{"formula": "tetragonal ZrHf3O8", "sg": "P-4m2, tetragonal", "xc": "DFT (PBEsol)", "formation energy from the elements [eV per atom]": -3.62}
{"formula": "tetragonal CuMn2Ge", "sg": "P4/mmm, tetragonal", "case": "spins up-down-up-down", "xc": "AM05", "maximum spin magnetic moment on a single atom [μ_B]": 2.596, "relative total energy (ferromagnetic start = 0) [meV per Mn atom]": 127.1}
{"formula": "monoclinic TaBi2AsO8", "sg": "P2/c, monoclinic", "xc": "DFT (PBEsol)", "formation energy from the elements [eV per atom]": -1.76}
{"formula": "PdNi4Ag", "sg": "F-43m", "xc": "EAM (force field)", "atomic volume [Å3/atom]": 12.9}